Simulation summary

According to OFR2, cubic SnNb3 has a density of states N(E) averaged over approximately EF ± 0.4 eV of 1.172 states/eV per atom.
At the HSE level, a sheet of Ni3IrSe8 shows a density of states N(E) averaged over approximately EF ± 0.4 eV of 0.333 states/eV per atom.
According to HSE, tetragonal Al4Pd3Ca2Ge [P-4m2] has a density of states N(E) averaged over approximately EF ± 0.4 eV of 0.377 states/eV per atom.
At the r²SCAN level, a neutral barium-on-indium antisite defect (Ba_In) (site 1 of 3) in monoclinic In6Ag6Ba [C2/m] (calculated in a cell of 26 atoms) shows a density of states N(E) averaged over approximately EF ± 0.4 eV of 0.344 states/eV per atom.
According to rev-vdW-DF2, monoclinic SnTaS4 [P21/m] has a density of states N(E) averaged over approximately EF ± 0.4 eV of 0.266 states/eV per atom.
At the r²SCAN level, a neutral yttrium monovacancy (V_Y) (site 2 of 2) in monoclinic Ni7Y3Ge4 [C2/m] (calculated in a cell of 28 atoms) shows a density of states N(E) averaged over approximately EF ± 0.4 eV of 0.660 states/eV per atom.
According to vdW-DF3-opt2, a neutral indium monovacancy (V_In) in tetragonal InSc2YN [P4/mmm] (calculated in a cell of 30 atoms) has a density of states N(E) averaged over approximately EF ± 0.4 eV of 0.677 states/eV per atom.
At the GGA-PBEsol level, iron-site molybdenum (Mo_Fe) (site 1 of 3) in tetragonal Co5Fe3 [P4mm] (1/12 substitution) shows a density of states N(E) averaged over approximately EF ± 0.4 eV of 1.020 states/eV per atom, a spin polarisation of the electronic states near the Fermi level of -47.34 %, a net spin magnetisation per cell of 59.53 μ_B and a largest atomic spin magnetic moment of 2.686 μ_B.
At the rVV10 level, cobalt-site nickel (Ni_Co) in cubic Co4RhTa [F-43m] (1/16 substitution) shows a density of states N(E) averaged over approximately EF ± 0.4 eV of 1.377 states/eV per atom, a spin polarisation of the electronic states near the Fermi level of -53.94 % and a largest atomic spin magnetic moment of 1.439 μ_B.
At the HISS level, tetragonal CoCr2B2 [P4/mbm] (remark: doubtful: the cells may be in different spin or electronic states, so their differences needn't come from the stated change) shows a density of states N(E) averaged over approximately EF ± 0.4 eV of 0.250 states/eV per atom, a spin polarisation of the electronic states near the Fermi level of 19.78 % and a largest atomic spin magnetic moment of 2.207 μ_B.
According to optB88-vdW, a neutral barium monovacancy (V_Ba) (8-fold site) in tetragonal GaBa3O5 [I4/mcm] (calculated in a cell of 36 atoms) has a density of states N(E) averaged over approximately EF ± 0.4 eV of 1.199 states/eV per atom.
At the HSE level, a neutral hafnium monovacancy (V_Hf) (6-fold site) in orthorhombic Ga2IrHf5 [Fmmm] (calculated in a cell of 32 atoms) shows a density of states N(E) averaged over approximately EF ± 0.4 eV of 0.688 states/eV per atom.